{"compound": "SrBa2SiO5", "space_group": "I4/mcm, tetragonal", "method": "HSE06", "calculated band gap Eg [eV]": 4.92}
{"compound": "WTa2Na2S6", "space_group": "Cmc2_1, orthorhombic", "method": "r²SCAN", "magnetic moment [μ_B/atom]": 0.00}
{"compound": "HfSc2N3", "space_group": "I4/mmm, tetragonal", "method": "LAK", "magnetic moment [μ_B/atom]": 0.00}
{"compound": "TaTi3O2(10-10) surface", "space_group": "P-6m2, hexagonal", "method": "r²SCAN", "specific surface energy [J m⁻²]": 2.11}
{"compound": "In23MoAs8Te24", "space_group": "Cm", "method": "r2SCAN+rVV10", "E_form [eV/atom]": -0.34}
{"compound": "MgAu2HfO4", "space_group": "P2/m", "method": "r²SCAN", "shear modulus G [GPa]": 45, "E-modulus [GPa]": 121}
{"compound": "Os2TaZr", "space_group": "Fm-3m, cubic", "method": "r2SCAN+rVV10", "density ρ [g/cm3]": 16.42, "cohesive energy Ec [eV/atom]": 8.30, "density of states at the Fermi level [per eV per atom]": 0.748}
{"compound": "monoclinic GaTlS2", "space_group": "C2/c, monoclinic", "method": "r²SCAN", "shear modulus G [GPa]": 12, "E-modulus [GPa]": 32}